Calculated properties

formula & space group & system & method & remark & result \\
\hline
free-standing monolayer 1T-HfSe2 with one Se vacancy in the upper face & - & supercell containing 47 atoms, periodic in-plane & r2SCAN+rVV10 & - & highest filled level relative to the vacuum (upper face) -4.99 eV; lowest empty level relative to the vacuum (upper face) -4.84 eV \\
aqueous Si(OH)F$_{2}$-OSiH$_{3}$ + H$_{2}$O$_{2}$ reaction (Si–O cleaved, etchant O–O bond preserved, SiO$_{2}$ cluster model) & - & 3 additional explicit water molecules, 1 M etchant, associative mechanism & DLPNO-CCSD(T)/CBS//B3LYP-D4 plus ωB97M-V/SMD solvation & this method missed its lab check & relative Gibbs energy of the pre-reactive complex (25 °C, separated reactants as zero) 29.9 kJ/mol; relative Gibbs energy of TS1 (Si-O bond forming and H transfer, 25 °C, separated reactants taken as zero) 60.1 kJ/mol; Gibbs free energy of the first intermediate (adduct) relative to the separated reactants at 25 °C 54.0 kJ/mol; Gibbs free energy of the second transition state (H transfer) relative to the separated reactants at 25 °C 79.7 kJ/mol; relative free energy at 25 °C of the adduct formed as the second intermediate, with the sum of the isolated reactants set to zero 77.1 kJ/mol; ΔG‡ for Si-O bond cleavage via TS3 measured from the separated reactants at 25 °C 76.0 kJ/mol \\
a shorted capacitor of wurtzite AlN (0001) between Si-ended CoSi2(111) electrodes & - & 8 cation planes thick, fluorite-type CoSi2 strained to fit the film, abrupt single-domain model, at the interface that the polarization points away from & r2SCAN+rVV10 & not checked against measurements; an electrode reconstructed & out-of-plane separation Δz between the film's outermost cations and the electrode's terminating plane 2.36 angstrom; electrode rumpling (first atomic layer) 0.11 angstrom; net charge of the nearer electrode half by Bader partitioning, normalised to interface area 6.07 e/nm²; ⟨q$_{Bader}$⟩ of the film's outermost N atoms -2.36 e; Δz$_{max}$ of the film's N beyond its outermost cations 0.61 angstrom \\
cubic boron monoarsenide & F$\bar{4}$3m, no. 216 & Be replacing B (Be$_\text{B}$), defects of charge -1 at 1 × 10²⁰ cm⁻³, no scattering by free electrons or holes & HSE06 (partly with r2SCAN force constants) + T-matrix and Boltzmann transport & the same calculation in r2SCAN missed its lab check on dopants that give free carriers & κ$_{L}$ (300 K, defect mass perturbation only) 1610 W/m·K; LTC at 300 K with the defect modelled solely by changes in interatomic force constants 313 W/m·K \\
gas-phase reaction [Ti(nPr)4]2 → 2 Ti(nPr)4 & - & - & ωB97M-V//PBE0-D3(BJ) & not checked against measurements; the dimer is a loose pair & Δ$_{diss}$H(298 K) 33.1 kJ/mol; reaction free energy at 298 K and 1 bar -28 kJ/mol; reaction free energy at 500 K and 1 bar -73 kJ/mol; reaction free energy at 700 K and 1 bar -118 kJ/mol \\
PH$_{2}$⁺ formation from an isolated P$_{2}$H$_{4}$ molecule (e⁻ + P$_{2}$H$_{4}$ → PH$_{2}$ + PH$_{2}$⁺ + 2e⁻) & - & parent molecule: diphosphane & ωB97M-V//ωB97X-D3(BJ) & not checked against measurements & E$_{th}$ (thermochemical, 0 K) 12.14 eV \\
COOH adsorbed on Si-terminated t-MoSi$_{2}$(112) & - & - & rev-vdW-DF2 & this method missed its lab check & formation energy (gas-phase references: H$_{2}$O, CH$_{4}$, H$_{2}$) 1.45 eV \\
zinc-blende GeSi & F-43m & Nb on Si's site, with the pure elements as reservoirs & r2SCAN with HSE06 band edges & not checked against measurements & energy of defect formation with the Fermi level at the gap centre 2.77 eV; equilibrium charge state for a mid-gap Fermi level -1 e \\
otherwise H-covered Si(001)-2×1 & - & band of the umbrella of SiH3 bonded to Si (mixed with the umbrella of SiH3 bonded to Ge; one mode per cell) at the reacting site after the step Si2H6(g) → SiH3* + SiH3* (at the two atoms of one dimer (bare Si and bare Ge)), 2.4 nm² cell & r2SCAN+rVV10 & not checked against measurements; this method's intensities are noisy on Si and Ge, and weak ones by twofold or more; the product may have lower forms & infrared intensity per cell for polarization perpendicular to the surface 180 km/mol \\
low-density amorphous structure of InGaZnO$_{4}$ at 5.53 grams per cubic centimetre & - & Ga atom (bonded to 4 O; 3.64 Å from the defect) at interstitial H (charge -1; as H on metal; nearest metals Zn at 1.7 Å, In at 1.9 Å, Ga at 3.1 Å, Ga at 3.4 Å and Zn at 3.4 Å) & r²SCAN & not checked against measurements; a learned potential made the glass; usually not the lowest form at this charge; without the cell's charged background, about 0.2 eV higher per unit of positive charge; with the core hole its sign may differ & initial-state ΔBE(Ga 1s) vs. the Ga mean in the defect-free film 0.03 eV; ΔE$_{B}$(Ga 1s, initial state) with respect to the same site in the defect-free cell -0.02 eV \\
the reaction H2* + Cl* → HCl* + H* on N/Ti-terminated TiN(100) & - & - & harmonic transition-state theory on r2SCAN+rVV10//rev-vdW-DF2 & the same calculation in rev-vdW-DF2 missed its lab check on barriers; freeing the products takes more than this barrier; a reactant or product has no intact minimum & log10 k$_{fwd}$ (s⁻¹ per site, unit coverages) at 200 °C -6.8; log10 k$_{fwd}$ (s⁻¹ per site, unit coverages) at 300 °C -3.5; log10 k$_{fwd}$ (s⁻¹ per site, unit coverages) at 400 °C -1.1 \\
wurtzite Ga$_{0.75}$Sc$_{0.25}$N doped with 25% Al on the cation sites & - & no applied stress, one SQS realization with cell contents Ga$_{24}$Sc$_{12}$Al$_{12}$N$_{48}$ & r²SCAN & the same calculation in r2SCAN+rVV10 missed its lab check & basal-plane high-frequency permittivity ε$_{∞}$,11, 3 ∥ c 5.35; electronic dielectric constant along [0001] 5.52 \\
gaseous TiMeCl3⁺ & - & doublet, cation of: trichloro(methyl)titanium & ωB97X-D3(BJ) & - & zero point energy (ZPE) 1.017 eV; lowest normal-mode frequency (harmonic) 88 cm⁻¹; highest ν$_{harm}$ 3230 cm⁻¹ \\
Cl atom elimination from IrO$_{2}$Cl upon gas-phase electron capture to leave the IrO$_{2}$⁻ anion & - & - & B2GP-PLYP-D3(BJ)//ωB97X-D3(BJ) & not checked against measurements & E$_{th}$ (thermochemical, 0 K) 0.11 eV \\
O atom elimination from OsO$_{2}$F upon gas-phase electron capture to leave the OsOF⁻ anion & - & - & ωB97M-V//ωB97X-D3(BJ) & not checked against measurements & E$_{th}$ (thermochemical, 0 K) 3.17 eV \\
amorphous indium gallium zinc oxide with an atomic ratio of In:Ga:Zn = 1:3:2 & - & O atom (bonded to 2 In, 1 Ga and 1 Zn; 2.57 Å from the defect) at interstitial H (charge -1; as H on metal; nearest metals In at 1.8 Å, Zn at 2.0 Å, In at 2.8 Å, Ga at 2.9 Å and Zn at 3.2 Å) & HSE06 on r2SCAN geometries & such values missed their lab check; a learned potential made the glass; usually not the lowest form at this charge & C_Q (e²qQ/h) of ¹⁷O 3.98 MHz \\
clean Mo(110) & - & ordered monolayer of the phosphonic acid C8H19O3P (R-PO(OH)2 → RPO3H* + ½ H2, R = octyl), surface density 4.77 molecules per nm², 1 in each cell & optB88-vdW on rev-vdW-DF2 geometries & not checked against measurements & reaction energy per molecule relative to the uncoated surface and gas-phase molecules (negative = favorable) -3.80 eV \\
gaseous MoBr2(CO)3 & - & name: dibromotricarbonylmolybdenum & ωB97M-V//ωB97X-D3(BJ) & not checked against measurements; a ground state's spin is unsure & vertical ionisation energy (VIE) 8.67 eV; adiabatic ionization potential 8.01 eV; vertical electron affinity (VEA) 2.42 eV; adiabatic electron affinity EA_ad 3.21 eV \\
electron-impact ion-pair formation from gas-phase SiH(SiH$_{3}$)$_{2}$ giving Si(SiH$_{3}$)$_{2}$⁺ and H⁻ & - & - & B2GP-PLYP-D3(BJ)//ωB97X-D3(BJ) & not checked against measurements & E$_{th}$ (thermochemical, 0 K) 10.28 eV \\
pristine NiAl (110) facet & - & O atom (bonded to C, and to Al of the surface; one of 2 alike) of intact adsorbed W(CO)6, at a coverage of 1.08/nm² & r2SCAN+rVV10 & at best metastable, as a reacted form is lower & interatomic distance between bonded O and C atoms 1.24 angstrom; length of the O-Al bond to the substrate 1.96 angstrom; perpendicular height above the outermost heavy atom of the adsorbate-free substrate 2.0 angstrom \\
wz-AlN containing Mg and Zr at overall cation-site fractions of 12.5% and 12.5%, with the dopants filling consecutive (0001) cation layers in turn & - & no external stress, supercell composition Al$_{36}$Mg$_{6}$Zr$_{6}$N$_{48}$ & r2SCAN+rVV10 & - & static k value perpendicular to the c-axis at fixed strain 9.19; ε$_{∥}$(0) for E ∥ c at fixed strain 10.06 \\
tetragonal ZrO$_{2}$ (P42/nmc) with cation sites 6.25% occupied by Sc and O sites 1.56% vacant for compensation and 1.56% vacant uncompensated & - & no applied stress, one SQS realization with cell contents Zr$_{30}$Sc$_{2}$O$_{62}$ & GGA-PBEsol & not checked against measurements & shortest pseudocubic lattice parameter 5.063 angstrom; intermediate pseudo-cubic cell parameter 5.064 angstrom; longest edge of the pseudocubic cell 5.154 angstrom \\
I + Xe system (two neutral atoms in free space) & - & lowest state found, E(AB) − E(A) − E(B) & scalar-relativistic Hartree-Fock & not checked against measurements & interaction energy at a separation of 1.4 Å 86.26 eV; interaction energy at a separation of 1.5 Å 62.39 eV; interaction energy at a separation of 1.6 Å 45.30 eV; interaction energy at a separation of 1.8 Å 24.52 eV; interaction energy at a separation of 2 Å 13.64 eV; interaction energy at a separation of 2.2 Å 7.489 eV \\
amorphous Ti$_{42}$C$_{17}$N$_{41}$ with one Ti atom replaced by Ag & - & averaged over sites & PBEsol on r2SCAN geometries & not checked against measurements; a learned potential made the glass; some hops differ from the host atom's; only 2 sites gave a value; sites were chosen for an easy hop of the host's atom & attractive interaction energy with a neighbouring Ti vacancy (negative if repulsive) 0.70 eV \\